Computed values

[optB88-vdW//rev-vdW-DF2] the reaction Zr(CH3O)(CH3)* → Zr(CH3O)* + CH3* on Si-terminated ZrSi2(021) (axes c < a < b) (remark: this method puts whole depositions too far uphill): reaction energy relative to isolated adsorbed species, without coadsorbate interactions = -0.75 eV
[rev-vdW-DF2] dissociation of adsorbed HCOOH into HCOO* and H* on Ru(10-15) carrying 0.6 p-cymene per nm², 1.69 nm² cell, cymene: p-cymene (remark: not checked against measurements; an adsorbed state may be short-lived; the search may have missed a lower arrangement of the layer): reaction energy relative to isolated adsorbed species, without coadsorbate interactions = -1.23 eV